{"formula": "SnPt3Se8", "sg": "C2/m, No. 12", "xc": "HSE06+D3(BJ)", "calculated min. direct gap [eV]": 1.104}
{"formula": "ordered MgSe0.5Te0.5", "sg": "I-42d, No. 122", "case": "at a pressure of 4.5 GPa", "xc": "vdW-DF", "calculated min. direct gap [eV]": 2.873}